First-principles data

| compound | case | functional | remark | Bader charge on the attacked Si atom [e] | Bader charge on the leaving H atom [e] | Bader effective charge of the N atom originating from the molecule [e] | net Bader charge on the transferring H [e] |
|---|---|---|---|---|---|---|---|
| hydrogenated amorphous silicon carbonitride (a-SiCN:H, 39 at.% H, Si36N22C28H54 cell) | reaction Si-H + NH3 → Si-NH2 + H2 of one molecule with one Si-H bond, at one 1.49 Å bond picked as typical, with the attacked Si bonded to 1 H and 3 C, and the leaving H to 1 Si, with the molecule beside it, before it reacts | r2SCAN+rVV10 | the glass is a bond-switching model | 2.74 | -0.68 | -1.19 | 0.38 |